First-principles data

- AlIr [#221], slip by 1/2[1-11] on the (110) plane, 2% in-plane biaxial compression: r2SCAN slip vector length 2.541 Å
- aluminum nitride [#186], slip by 1/3[-12-10] on the (10-10) plane, interplanar spacing 1.79 Å at the slip plane: r2SCAN slip vector length 3.107 Å
- carbon [#227], slip by 1/6[11-2] on the (111) plane, glide-set plane: r2SCAN slip vector length 1.453 Å
- niobium disilicide [#180], slip by 1/3[2-1-10] on the (01-10) plane, interplanar spacing 0.66 Å at the slip plane: r2SCAN slip vector length 4.794 Å
- Ru [P63/mmc], slip by 1/3[-12-10] on (10-11): r2SCAN slip vector length 2.704 Å
- molybdenum [#229], slip by 1/2[1-11] on the (110) plane, 3% compressive strain normal to the plane, including the work done against the constant normal stress: r2SCAN slip vector length 2.729 Å
- aluminum antimonide [#216], slip by 1/2[1-10] on the (111) plane, shuffle set, 3% compressive strain normal to the slip plane, including work against the constant normal stress: r2SCAN slip vector length 4.368 Å
- indium nitride [#186], slip by 1/3[1-100] on the (0001) plane, glide-set plane: r2SCAN slip vector length 2.048 Å
- ruthenium aluminide [#221], slip by 1/2[1-11] on the (110) plane: r2SCAN slip vector length 2.584 Å
- GaAs [F-43m], slip by 1/2[1-10] on (110): r2SCAN slip vector length 4.008 Å
- indium arsenide [#216], slip by 1/2[1-10] on the (111) plane, shuffle-set slip, 10×10²⁰ valence-band holes per cubic centimeter: r2SCAN slip vector length 4.320 Å
- Pt [Fm-3m], slip by 1/6[11-2] on (111): r2SCAN slip vector length 1.609 Å